* one hydrogen atom at an oxygen vacancy site in amorphous InGaZnO₄ with a low density of 5.53 g/cm³, average over sites: HSE06 (remark: a learned potential made the glass; not checked against measurements) insertion energy per H into the vacancy from H₂ gas, empty charge state 0, filled charge state +1, EF = CBM (negative means favourable) -0.20 eV, insertion energy per H into the vacancy from H₂ gas, empty charge state +2, filled charge state +1, EF = CBM (negative means favourable) -0.62 eV